According to r2SCAN+rVV10, a (100)-oriented CaHOF surface [Pmn2₁] (t_film = 8.8 Å) has an ionization energy of 5.7 eV.
According to DFT (r2SCAN), a (001)-oriented WMg₃N₃ surface [Cmcm] (t_film = 4.4 Å) has an ionization energy of 2.9 eV.
According to DFT (r2SCAN), a (001)-oriented slab of MnO₂ (≈10 Å thick, O → S substitution at the outermost O sites) has an ionization energy of 6.1 eV.
At the hybrid DFT (HSE06) level, a (010)-oriented alpha-IrLi₂O₃ surface (t_film = 12.6 Å) (remark: doubtful: this k-mesh is coarse for a metal) shows an ionization energy of 6.2 eV.
According to rVV10, a sheet of CaZnAsCl [R-3m] (1 layer) has an ionization energy of 4.9 eV.
According to HSE12s, a (010)-oriented Hg₂MgSSe₂ surface [Cmc2₁] (t_film = 10.9 Å) has an ionization energy of 6.3 eV.
According to DFT (LDA), a sheet of Mo2SSeTe2 [C2/m] (1 layer) (remark: doubtful) has an ionization energy of 5.7 eV.
At the SCAN level, a (110)-oriented Cs₂SiH₆ surface [Fm3̄m] (t_film = 11.8 Å) shows an ionization energy of 4.5 eV.
According to DFT (LDA), a (001)-oriented MgCa₂S₃ surface [Immm] (t_film = 11.6 Å) has an ionization energy of 4.6 eV.
According to DFT (r2SCAN), a (110) film of BeGeN2 (about 7 Å thick (on the ordered crystal's own axes), with Ca for the outermost Be) has an ionization energy of 2.8 eV.
At the HISS+SOC level, a (010)-oriented Cd₃S₂Te surface [Fdd2] (t_film = 12.8 Å) shows an ionization energy of 6.4 eV.
According to DFT (PBEsol), a (112̄0)-oriented ScInO₃ surface [P6₃/mmc] (t_film = 3.4 Å) has an ionization energy of 5.9 eV.